Simulation summary

When the monoclinic WInO₄(010) surface (#14) (film thickness 7.2 Å) is calculated with HSE06 hybrid DFT, the work function is 5.30 eV. We ran r2SCAN+SOC on the (100) surface of Nb5Pd2 (I4/mmm) (4.9 Å film) and found that its density of states within about 0.2 eV of the Fermi level is 0.832 states/eV per atom. We ran HISS on the rhombohedral Ir₂CoPt(11-20) surface (#160) (film thickness 4.0 Å) (remark: doubtful: it includes the strain energy of another functional's geometry) and found that its surface energy is 2.59 J/m². When the monoclinic PdNi₃(010) surface (#12) (film thickness 3.9 Å) is calculated with DFT (PBEsol), the density of states within about 0.2 eV of the Fermi level is 1.776 states/eV per atom, the spin polarisation near the Fermi level is -78.82 % and the largest spin moment on one atom is 0.871 μB. We ran DD-RSH-CAM on tetragonal Cs₂GeF₂Cl₄ (#139) and found that its calculated band gap is 7.28 eV. When a neutral W vacancy (site 2 of 3) in hexagonal VW₅N₆ (#187) (48-atom simulation cell) is calculated with PBEsol+DMFT, the largest lasting moment of a d shell in the paramagnet is 0.150 μB and the largest instantaneous moment of a d shell is 1.734 μB. We ran r2SCAN+SOC on a neutral Zr-on-Ta antisite in tetragonal Zr₂TaRh (#123) (32-atom simulation cell) and found that its density of states within about 0.4 eV of the Fermi level is 0.848 states/eV per atom. When Cd-site Hg (site 2 of 2) in tetragonal Mg₃Cd₃Zn₂Se₈ (#81) (1 in every 6 substituted) is calculated with r2SCAN+rVV10, the substitution energy is 1.02 eV. We ran HSE06+D3 on a 2D sheet of trigonal SrH₂S₂ (#164) (4-layer-thick film) and found that its electron affinity is 1.16 eV. We ran r2SCAN meta-GGA on Te-site Sb (next to 5 Pb and 1 Sn) in monoclinic Pb₃Sn₂HgTe₆ (#6) (1 in every 12 substituted) and found that its lattice constant b is 4.485 Å, its mean distance from the doped site to its 6 nearest neighbours is 3.157 Å and its change in volume per atom is -1.158 %. When the (10-10) surface of ZrCu2Sn (P63/mmc) (11.1 Å film) is calculated with DFT (PBEsol), the surface energy is 1.94 J/m². When the (11-20) surface of RbCrF6 (R-3) (11.3 Å film) is calculated with rMS-RPBEl, the magnetic moment is 0.12 μB per atom.